| Formula | System | Method | Remark | Adsorbed-product state energy with respect to the isolated reactants [eV] |
|---|---|---|---|---|
| bare (110) face of tungsten | reaction MoCl5 → MoCl4* + Cl* at a full inhibitor layer of benzenethiol (bound by PhSH → C6H5* + S* + ½ H2; 2.0 per nm²), less one molecule per cell,, 1.48 nm² cell | optB88-vdW//r2SCAN+rVV10 | not checked against measurements | -5.71 |